DFT results

formula & symmetry & system & theory & ΔE_sub [eV] \\
\hline
NaLi2InF6 & R3 & Mg substituting for Li (site 1 of 2), 1 in 8 & r2SCAN+rVV10 & 0.41 \\